Computed values

## TaMoCN (space group P-6m2, No. 187), neutral antisite Mo on the Ta sublattice (next to 6 N), supercell size: 32 atoms, reference: pure elements
PBEsol results
formation energy: 0.8 eV

## ScAlSi2O7 (space group C2, No. 5)
PBE results
remark: doubtful
hole mass (harmonic mean over directions): 2.750 m_e

## W2Ni3Si (space group P63/mmc), neutral W vacancy, 36-atom cell, from the pure elements
r2SCAN results
formation energy: 3.1 eV

## (10-10) trigonal K2GeF6 surface, thickness t = 19.5 Å
RPBE results
remark: doubtful: it includes the strain energy of another functional's geometry
surface energy: 0.2 J/m²

## (0001) InCu3O2 surface (space group R-3m, No. 166), thickness t = 9.7 Å
BLYP results
remark: doubtful: it includes the strain energy of another functional's geometry
surface energy: 0.0 J/m²

## (11-20) HfZrN2 surface (space group P-6m2, No. 187), thickness t = 6.3 Å
PBEsol results
surface energy: 2.8 J/m²

## La3YGe2I4 (space group Pm, No. 6)
PBEsol0 results
remark: doubtful: it includes the strain energy of another functional's geometry
energy of mixing from La2GeI2 and Y2GeI2 in the R-3m structure: 6.393 meV/atom

## (101) CuAl2-type Zr2Ni surface, thickness t = 4.1 Å
EAM (force field) results
surface energy: 2.0 J/m²

## Hf3Zr2C5 (space group Immm, No. 71)
PBEsol results
lattice constant a: 3.280 Å
lattice constant b: 4.634 Å
lattice constant c: 16.39 Å
density: 10.37 g/cm³
mean distance to the nearest neighbour: 2.313 Å
shortest distance between two atoms: 2.309 Å

## (100) RbAuS surface (space group Cmcm, No. 63), thickness t = 13.2 Å
PBEsol+D3(BJ) results
ionization potential: 4.4 eV

## (0001) InGaO3 surface (space group R-3, No. 148), thickness t = 14.1 Å
PBEsol results
ionization potential: 6.2 eV

## PdNiGeSi (space group Pmn21, No. 31)
PBE results
density of states within about 0.2 eV of the Fermi level: 0.260 states/eV per atom